DFT results

Task: estimate the DFT-r2SCAN result for Si substituting for Ge in Zr3PdAl3Ge2 (P31m) (1 in 6).
Answer: average DOS within approximately ±0.4 eV of the Fermi level 0.605 states/eV per atom

Task: estimate the vdW-DF2 result for a neutral palladium vacancy (VPd) (next to 2 Au, 4 In and 6 Pd) in tetragonal Pd<sub>5</sub>AuIn<sub>2</sub> (I4/mmm) (supercell size: 32 atoms).
Answer: average DOS within approximately ±0.4 eV of the Fermi level 0.420 states/eV per atom

Q: What does DFT-PBEsol give for ruthenium substituting for iron (RuFe) (site 1 of 4) in tetragonal Fe<sub>7</sub>Co (P4/mmm) (1/28 substitution)?
A: The average DOS within approximately ±0.4 eV of the Fermi level is 0.866 states/eV per atom, the degree of spin polarisation around E<sub>F</sub> is 20.50 %, the total spin magnetic moment of the cell is 70.3 μ_B and the maximum spin magnetic moment on a single atom is 2.434 μ_B.

Q: What does DFT (LDA) give for monoclinic Co<sub>3</sub>Ni<sub>4</sub>Al<sub>7</sub> (Pm)?
A: The average DOS within approximately ±0.4 eV of the Fermi level is 0.546 states/eV per atom.

Q: What does DFT-r2SCAN give for a neutral scandium self-interstitial (Sc<sub>i</sub>) in orthorhombic Sc<sub>3</sub>IrO<sub>7</sub> (C222<sub>1</sub>) (supercell size: 44 atoms) (remark: not the ground state; doubtful: the average over energy may be far from the value at the Fermi level itself, and can even change the other way)?
A: The average DOS within approximately ±0.4 eV of the Fermi level is 0.143 states/eV per atom and the degree of spin polarisation around E<sub>F</sub> is -87.82 %.

Task: estimate the DFT-r2SCAN result for indium substituting for tin (InSn) (next to 4 Ge) in monoclinic Sn<sub>2</sub>Ge<sub>3</sub> (C2/c) (1/12 substitution).
Answer: average DOS within approximately ±0.4 eV of the Fermi level 0.154 states/eV per atom

Q: What does DFT-PBEsol give for Hf3Zr2C3N2 (P1)?
A: The average DOS within approximately ±0.4 eV of the Fermi level is 0.222 states/eV per atom.

Q: What does DFT-PBEsol give for zinc substituting for silicon (ZnSi) in cubic TiMnRuSi (F-43m) (1/8 substitution)?
A: The average DOS within approximately ±0.4 eV of the Fermi level is 0.820 states/eV per atom, the degree of spin polarisation around E<sub>F</sub> is -57.73 %, the total spin magnetic moment of the cell is 9.025 μ_B and the maximum spin magnetic moment on a single atom is 1.546 μ_B.